Simulation summary

Ba2Pd12Si7 (P-6) was studied in r2SCAN meta-GGA, where its hyperbolic bandwidth equals 0.00 eV and its interband ε_2 averaged over 800–2500 nm equals 46.
CaCu6Ga6 (Immm) was studied in r2SCAN meta-GGA, where its hyperbolic bandwidth equals 0.00 eV and its interband ε_2 averaged over 800–2500 nm equals 50.
Within r2SCAN meta-GGA, V4SnGeN2 (P-6m2) is found to have a hyperbolic bandwidth of 0.00 eV and an interband ε_2 averaged over 800–2500 nm of 39.
Within r2SCAN meta-GGA, TiVW (P4/nmm) is found to have a hyperbolic bandwidth of 0.00 eV and an interband ε_2 averaged over 800–2500 nm of 45.
Within r2SCAN meta-GGA, Ni2CuZn4 (I4/mmm) is found to have a hyperbolic bandwidth of 0.00 eV and an interband ε_2 averaged over 800–2500 nm of 34.
Within r2SCAN meta-GGA, BaPd4Sn2 (I4/mcm) is found to have a hyperbolic bandwidth of 0.00 eV and an interband ε_2 averaged over 800–2500 nm of 30.
Y2PdPt3Al4 (P-4m2) was studied in r2SCAN meta-GGA, where its hyperbolic bandwidth equals 0.00 eV and its interband ε_2 averaged over 800–2500 nm equals 39.
Zr6Sn2P (P-62m) was studied in r2SCAN meta-GGA, where its hyperbolic bandwidth equals 0.00 eV and its interband ε_2 averaged over 800–2500 nm equals 38.
SrPd4BiAs2 (P4/mmm) was studied in r2SCAN meta-GGA, where its hyperbolic bandwidth equals 0.00 eV and its interband ε_2 averaged over 800–2500 nm equals 24.
Sr3Ag4Sn2 (C2/m) was studied in r2SCAN meta-GGA, where its hyperbolic bandwidth equals 0.00 eV and its interband ε_2 averaged over 800–2500 nm equals 26.
Within r2SCAN+rVV10, Ca4BiAsN (I4mm) is found to have a hyperbolic bandwidth of 0.05 eV and an interband ε_2 averaged over 800–2500 nm of 10.
AgGaAl2 (P4/mmm) was studied in r2SCAN meta-GGA, where its hyperbolic bandwidth equals 0.00 eV and its interband ε_2 averaged over 800–2500 nm equals 57.
Within r2SCAN meta-GGA, RbNaAl2Si2 (P4mm) is found to have a hyperbolic bandwidth of 0.21 eV and an interband ε_2 averaged over 800–2500 nm of 2.2.
Within r2SCAN meta-GGA, MoNi2Au (P4/mmm) is found to have a hyperbolic bandwidth of 0.00 eV and an interband ε_2 averaged over 800–2500 nm of 46.
Within r2SCAN meta-GGA, Zr6RuZn (I4/mmm) is found to have a hyperbolic bandwidth of 0.00 eV and an interband ε_2 averaged over 800–2500 nm of 56.
VMoCoPt (Pmmm) was studied in r2SCAN meta-GGA, where its hyperbolic bandwidth equals 0.00 eV and its interband ε_2 averaged over 800–2500 nm equals 56.